r2SCAN+rVV10 predicts that one Ne atom in vitreous Al2O3 (at one cell's lowest site, centred 2.49 Å from the nearest atom of the undisturbed glass, closest contact Ne to Al 2.62 Å) (remark: not checked against measurements; a learned potential made the glass) has an incorporation energy relative to the isolated gas species (negative if bound) of 0.07 eV and a ΔZPE of dissolution of 0.03 eV.

RPBE on r2SCAN geometries gives Al on the Ti site (Al_Ti) in Ti2CN (I4_1/amd, No. 141) (an ordered alloy) (remark: not checked against measurements) an E_sol(Al), μ_Al = E_bulk(Al), μ_Ti = E_bulk(Ti) of 2.16 eV.

PBEsol on r2SCAN geometries gives an extra Zn atom in organosilicate glass (SiCOH) with one methyl group to each Si (charge +1, Fermi level at mid-gap, mean over cells' lowest sites) (remark: not checked against measurements; the glass is a bond-switching model) a solution energy with bulk zinc as the reference state of 2.76 eV and an insertion energy relative to an isolated Zn atom of 1.18 eV.

RPBE on rescaled r2SCAN geometries predicts that interstitial C in RuAl (Pm-3m) (most stable site, C next to 2 Al and 4 Ru, C taken from CH4 with release of H2) (remark: not checked against measurements) has an energy of solution ΔE_sol (ZPE not included) of 2.62 eV and an energy of dissolution (r2SCAN ZPVE included) of 2.10 eV.

DD-PBE0 on r2SCAN geometries gives an extra Cu atom in amorphous Si2N2O (charge +1, Fermi level at mid-gap, mean over cells' lowest sites) (remark: not checked against measurements; a learned potential made the glass; the guest binds to a flaw of the glass in some cells) an insertion energy relative to an isolated Cu atom of -1.90 eV.

optB86b-vdW on r2SCAN geometries gives a substitutional Ti impurity (Ti_Mo) in molybdenum (Mo) (Im-3m, No. 229) (remark: not checked against measurements) an impurity formation energy of Ti with μ_Ti = E_bulk(Ti) of -0.91 eV.

PBEsol on r2SCAN geometries gives Mn on N's site in TiN (Fm-3m) (remark: not checked against measurements) a defect formation energy of dissolved Mn, chemical potentials set by bulk Mn and N2 of 7.59 eV.

PBEsol on rescaled r2SCAN geometries predicts that hydrogen trapped by the nickel vacancy in trinickel aluminide (Ni3Al) (Pm-3m, No. 221) (H next to 5 Ni, including the vacancy's formation, H taken from H2 gas, removed Ni referred to the pure element) (remark: not checked against measurements; run without spin, though r2SCAN would give the crystal moments) has an energy of solution ΔE_sol (ZPE not included) of 0.82 eV and an energy of dissolution (r2SCAN ZPVE included) of 0.85 eV.

rev-vdW-DF2 on r2SCAN+rVV10 geometries predicts that one N2 molecule in P-doped silica glass (PSG, atomic P/Si = 1/8, Si32P4O74 supercell) (at one cell's lowest site, centred 2.73 Å from the nearest atom of the undisturbed glass, closest contact N to O 2.74 Å) (remark: not checked against measurements; the glass is a bond-switching model) has an incorporation energy relative to the isolated gas species (negative if bound) of -0.11 eV.

DFT (r2SCAN) gives interstitial Cu in amorphous W2C (relaxed from the largest voids, mean over sites) (remark: not checked against measurements; a learned potential made the glass; the glass settled further at some sites) a solution energy with bulk copper as the reference state of 0.83 eV.

DFT (r2SCAN) gives a substitutional Co impurity (Co_Ir) in iridium (Ir) (Fm-3m, No. 225) (remark: not checked against measurements) an impurity formation energy of Co with μ_Co = E_bulk(Co) of 0.07 eV.

r2SCAN+rVV10 predicts that one triplet O2 molecule in porous organosilicate glass (SiCOH) with two methyl groups to three Si (modelled as Si27C18O45H54) (at one cell's lowest site, centred 2.9 Å from the nearest atom of the undisturbed glass, closest contact O to H 2.65 Å) (remark: not checked against measurements; the glass is a bond-switching model; the search can miss sites where the gas takes an electron or reacts) has an incorporation energy relative to the isolated gas species (negative if bound) of -0.19 eV and a ΔZPE of dissolution of 0.01 eV.

DD-PBE0 on r2SCAN geometries predicts that an interstitial Bi in fluorinated silica glass (SiOF) containing 7% F (charge -1, Fermi level at mid-gap, mean over cells' lowest sites) (remark: not checked against measurements; the glass is a bond-switching model) has an insertion energy relative to an isolated Bi atom of 3.94 eV.

DD-PBE0 on r2SCAN geometries predicts that interstitial Sc in amorphous SiO2 (charge +3, Fermi level at mid-gap, mean over cells' lowest sites) (remark: not checked against measurements; a learned potential made the glass) has an insertion energy relative to an isolated Sc atom of -3.62 eV.

PBE0-D3(BJ) on r2SCAN+rVV10 geometries predicts that one CH4 molecule in amorphous SiO2 (at one cell's lowest site, centred 3.24 Å from the nearest atom of the undisturbed glass, closest contact H to O 2.65 Å) (remark: not checked against measurements; a learned potential made the glass) has an incorporation energy relative to the isolated gas species (negative if bound) of -0.34 eV.

PBE0-D3(BJ) on r2SCAN+rVV10 geometries gives one He atom in sp²-bonded a-BN (at one cell's lowest site, centred 3.14 Å from the nearest atom of the undisturbed glass, closest contact He to B 3.14 Å) (remark: not checked against measurements; the glass is a bond-switching model) an incorporation energy relative to the isolated gas species (negative if bound) of -0.05 eV.

r2SCAN+rVV10 on rescaled r2SCAN geometries gives interstitial H in NiAl (Pm-3m) (most stable site, H next to 2 Ni, H taken from H2 gas) (remark: not checked against measurements) an energy of solution ΔE_sol (ZPE not included) of 0.72 eV and an energy of dissolution (r2SCAN ZPVE included) of 0.77 eV.

DD-PBE0 on r2SCAN geometries gives an extra K atom in hydrogenated amorphous carbon (a-C:H) with 36% H (charge 0, mean over cells' lowest sites) (remark: not checked against measurements; the glass is a bond-switching model; the glass settled further in some cells; charge or spin leaves the guest in some cells) an insertion energy relative to an isolated K atom of -0.33 eV.

DFT (r2SCAN) gives interstitial Cu in amorphous Ge2As3Se5 (charge +1, Fermi level at mid-gap, mean over cells' lowest sites) (remark: not checked against measurements; a learned potential made the glass; the guest binds to a flaw of the glass in some cells) a solution energy with bulk copper as the reference state of 0.11 eV and an insertion energy relative to an isolated Cu atom of -3.78 eV.

r2SCAN+rVV10 predicts that one HF molecule in borophosphosilicate glass (Si28B6P4O75, B:P:Si = 3:2:14) (at one cell's lowest site, centred 2.12 Å from the nearest atom of the undisturbed glass, closest contact H to O 1.47 Å) (remark: not checked against measurements; the glass is a bond-switching model; for the intact gas, which may also react with the glass) has an incorporation energy relative to the isolated gas species (negative if bound) of -0.56 eV and a ΔZPE of dissolution of 0.08 eV.

PBEsol on r2SCAN geometries gives Mn on the Hf site (Mn_Hf) in hafnium nitride (HfN) (Fm-3m, No. 225) (remark: not checked against measurements) an E_sol(Mn), μ_Mn = E_bulk(Mn), μ_Hf = E_bulk(Hf) of 3.14 eV.

DFT (r2SCAN) gives an extra Ta atom in amorphous Ta50N32O18 (relaxed from the largest voids, mean over sites) (remark: not checked against measurements; a learned potential made the glass) a solution energy with bulk tantalum as the reference state of -0.11 eV.

RPBE on r2SCAN geometries gives Ag on the Sc site (Ag_Sc) in scandium trialuminide (Al3Sc) (Pm-3m, No. 221) (rich limits set by the pure elements or spontaneous vacancies, ignoring other compounds) (remark: not checked against measurements) an E_sol(Ag), Al-rich, μ_Ag = E_bulk(Ag) of 0.85 eV and an E_sol(Ag), Sc-rich, μ_Ag = E_bulk(Ag) of 2.60 eV.

DD-PBE0 on r2SCAN geometries predicts that interstitial Ru in amorphous InGaZnO4 (charge +4, Fermi level at mid-gap, mean over cells' lowest sites) (remark: not checked against measurements; a learned potential made the glass) has an insertion energy relative to an isolated Ru atom of -7.45 eV.